1. TaPt₂ [Cmcm], (001) slab, 11.8 Å film: MS-PBEl average DOS within approximately ±0.2 eV of the Fermi level 0.497 states/eV per atom
2. BaSrCu₂Si₂ [P3̄m1]: HSE average DOS within approximately ±0.2 eV of the Fermi level 0.515 states/eV per atom
3. YPd₂Sn₂ [P4/nmm], (100) slab, 8.8 Å film: r²SCAN+SOC average DOS within approximately ±0.2 eV of the Fermi level 0.517 states/eV per atom
4. VNiGa [P6̄m2], (112̄0) slab, 8.1 Å film: HSE average DOS within approximately ±0.2 eV of the Fermi level 0.696 states/eV per atom
5. VCo₄Al₅ [P4/mmm], (110) slab, 4.0 Å film: GGA-PBEsol average DOS within approximately ±0.2 eV of the Fermi level 1.234 states/eV per atom
6. Ta₂Cr [I4/mmm], (001) slab, 4.8 Å film: r²SCAN average DOS within approximately ±0.2 eV of the Fermi level 0.736 states/eV per atom
7. Sc2HfZn6 [P6/mmm], (10-10) surface, 19.3 Å film: HSE average DOS within approximately ±0.2 eV of the Fermi level 0.584 states/eV per atom
8. Ba4Mg3Ag [P4/mmm], (110) surface, 5.9 Å film: GGA-PBEsol average DOS within approximately ±0.2 eV of the Fermi level 1.182 states/eV per atom
9. MgZrSn [P4/nmm], (001) slab, 7.8 Å film: GGA-PBEsol average DOS within approximately ±0.2 eV of the Fermi level 0.851 states/eV per atom
10. Sc₄O [Cmce], (110) slab, 8.4 Å film: GGA-PBEsol average DOS within approximately ±0.2 eV of the Fermi level 1.622 states/eV per atom
11. HfTaSnSe₆ [Cm], 2D form, 1 layer: TM average DOS within approximately ±0.2 eV of the Fermi level 0.242 states/eV per atom
12. Ag₄Al [I4/m], (110) slab, 9.0 Å film: GGA-PBEsol (remark: doubtful) average DOS within approximately ±0.2 eV of the Fermi level 0.315 states/eV per atom
13. Mg5LaY2 [I4/mmm], (100) surface, 13.2 Å film: HISS average DOS within approximately ±0.2 eV of the Fermi level 0.763 states/eV per atom
14. Pt₂Cu, (001)-cut slab, about 11 Å thick, with Pd for the outermost Pt: GGA-PBEsol average DOS within approximately ±0.2 eV of the Fermi level 1.263 states/eV per atom
15. NiSn₆Bi [C2/m], (110) slab, 17.1 Å film: r²SCAN average DOS within approximately ±0.2 eV of the Fermi level 0.416 states/eV per atom
16. LaInO [P4/nmm], (100) slab, 6.1 Å film: r²SCAN (remark: doubtful) average DOS within approximately ±0.2 eV of the Fermi level 0.500 states/eV per atom
17. Rh₃CuZn₂, (010)-cut slab, about 13 Å thick ({110} on the underlying cubic axes), with Au for the outermost Cu: AM05 average DOS within approximately ±0.2 eV of the Fermi level 1.236 states/eV per atom
18. TaNb6Mo2 [C2/m], (100) surface, 9.7 Å film: HSEsol average DOS within approximately ±0.2 eV of the Fermi level 0.715 states/eV per atom
19. Mg5Rh6Bi [Cmmm], (010) surface, 19.8 Å film: r²SCAN+SOC average DOS within approximately ±0.2 eV of the Fermi level 0.399 states/eV per atom
20. InBiO₂ [R3̄m], (101̄0) slab, 8.7 Å film: GGA-PBEsol average DOS within approximately ±0.2 eV of the Fermi level 0.221 states/eV per atom
21. Pd₆Ge₂Sb [P6̄2m], (101̄0) slab, 18.5 Å film: HSE average DOS within approximately ±0.2 eV of the Fermi level 0.161 states/eV per atom
22. Pt₂NiAgAl₆ [P3m1], (112̄0) slab, 4.2 Å film: HSE (remark: doubtful) average DOS within approximately ±0.2 eV of the Fermi level 0.316 states/eV per atom
23. NbAu [P4/mmm], (110) slab, 12.0 Å film: rev-vdW-DF2 average DOS within approximately ±0.2 eV of the Fermi level 0.992 states/eV per atom
24. Hf₂MoPd [Fm3̄m], (110) slab, 4.6 Å film: LDA (remark: doubtful) average DOS within approximately ±0.2 eV of the Fermi level 0.689 states/eV per atom
25. VSnS₂Se₂ [Pm]: r²SCAN+D3(BJ) average DOS within approximately ±0.2 eV of the Fermi level 0.402 states/eV per atom, spin polarization around the Fermi energy 70.40 %, maximum local spin moment 1.333 Bohr magnetons
26. Pd6Au5Al [Immm], (001) surface, 18.7 Å film: BEEF-vdW average DOS within approximately ±0.2 eV of the Fermi level 0.313 states/eV per atom
27. PdAgZn₂ [P4/mmm], (110) slab, 6.0 Å film: r²SCAN (remark: doubtful) average DOS within approximately ±0.2 eV of the Fermi level 0.392 states/eV per atom
28. Zr3TiN4 [I4/mmm], (100) surface, 9.0 Å film: r²SCAN+SOC average DOS within approximately ±0.2 eV of the Fermi level 0.430 states/eV per atom
29. Ba₃SrPt₃ [R3̄], (112̄0) slab, 9.3 Å film: rev-vdW-DF2 average DOS within approximately ±0.2 eV of the Fermi level 0.549 states/eV per atom
30. NbSn2S6 [R-3], sheet, 1 layer: r²SCAN average DOS within approximately ±0.2 eV of the Fermi level 0.248 states/eV per atom
31. Ti2GaC [R-3m]: GGA-PBEsol average DOS within approximately ±0.2 eV of the Fermi level 0.346 states/eV per atom, Fermi-surface average of vF 4.262 10⁵ m/s
32. Sc5CoAg4 [P4/mmm], (101) surface, 9.6 Å film: BEEF-vdW average DOS within approximately ±0.2 eV of the Fermi level 1.072 states/eV per atom, spin polarization around the Fermi energy 8.75 %, maximum local spin moment 0.643 Bohr magnetons